* BaSr2Cu3O6 (space group P6/mmm, No. 191): r²SCAN+U ΔH_f -1.68 eV per atom
* LiCrTe2 (space group Fd-3m, No. 227): r²SCAN+rVV10 net magnetic moment μ 0.75 μB per atom
* Al7O2F17 (space group C2, No. 5), start: r²SCAN: GW (G0W0 from r²SCAN) calculated energy band gap 10.76 eV
* ZnTiN2 (space group P3m1): r2SCAN meta-GGA atomic volume 10.6 Å³ per atom
* TiFePd6 (space group P63/mmc, No. 194): r2SCAN meta-GGA spin-spiral energy gain over the lowest collinear state 0.0 meV per magnetic atom, spin rotation per unit length along the spiral propagation direction 0 ° per nm, deviation from collinearity of the nearest mutually rotated spins in the spin spiral 0.00 deg
* NiAlAsSe (space group P3m1): r²SCAN+rVV10 ΔH_f -0.58 eV per atom
* AgHf2Se4 (space group P2/m, No. 10): r²SCAN+rVV10 mass density 7.98 g cm⁻³, E_hull (compound itself excluded from the hull) 116 meV/atom, cohesive energy 5.12 eV per atom, DOS at E_F 0.34 per eV per atom
* ScAg3GaBi3 (space group Pmm2, No. 25): r²SCAN+rVV10 mass density 9.57 g cm⁻³, E_hull (compound itself excluded from the hull) 140 meV/atom, cohesive energy 3.14 eV per atom, DOS at E_F 0.41 per eV per atom